{"formula": "zincblende carborundum", "case": "substitutional Zn on the C site (Zn(C)), charge state +1, 3 unpaired electrons, free-carrier scattering neglected, defect concentration 1 × 10²⁰ cm⁻³", "xc": "r2SCAN + T-matrix and Boltzmann transport", "remark": "this method missed its lab check on dopants that give free carriers; the defect's scattering is probably a little low; leaves out scattering by the defect's spin or reorientation; may not be converged in the phonon mesh", "κ_lat at 300 K with the defect modeled as a pure force-constant perturbation [W/m·K]": 273}